DFT results

Compound & Case & Method & Remark & Only stable charge [e] \\
\hline
tellurantimony (Sb₂Te₃) & titanium substitutional on antimony & DD-RSH-CAM & a further charge may be stable; this method missed its lab check & 0.00 \\
3C-GaP & boron substitutional on gallium & DD-RSH-CAM & - & 0.00 \\